Computed values

1. bare (100) surface of MgO, ordered monolayer of the sulfonic acid C8H18O3S (R-SO3H → RSO3* + H*, R = octyl, H* on a surface anion), surface density 4.55 molecules per nm², 2 in each cell: optB88-vdW on rev-vdW-DF2 geometries (remark: this kind of calculation missed its lab check; such changes were mostly too negative) Φ_coated − Φ_uncoated (step in E_vac at zero band bending) 1.32 eV
2. monoclinic HfO2, vacant O site paired with a Si substitutional on Hf, at the O site with 3 Hf neighbors (average distance 2.08 Å), spin moment 0 μB in the -2 charge state and 1 μB in the -3 charge state, with the -3 charge state in a metastable structure: HSE06 (remark: it has rearranged away from the named sites; one charge is never the lowest (negative U); such values missed their lab check) Franck–Condon energy E_FC in final charge state -2, from the ground-state geometry of initial charge state -3 1.09 eV, Huang–Rhys factor for lattice relaxation after the charge-state change -3 → -2, evaluated in charge state -2 45, ħω_eff, charge state q = -2, along the -2/-3 configuration coordinate 20 meV, ħω_eff, charge state q = -3, along the -2/-3 configuration coordinate 19 meV